Computed values

Task: estimate the DFT-r2SCAN result for Li at the Zn position in wurtzite zinc oxide [P6_3mc, #186] (charge -1).
Answer: lithium–oxygen distance for the 4 closest oxygen neighbors 1.98 Å and Li–O bond-stretching force constant (4 nearest O neighbours) 1.5 eV/Å²

Q: What does DFT-r2SCAN give for Li on Mg's site in MgO [Fm-3m] (charge -1)?
A: The lithium–oxygen distance for the 6 closest oxygen neighbors is 2.15 Å and the Li–O bond-stretching force constant (6 nearest O neighbours) is -0.6 eV/Å².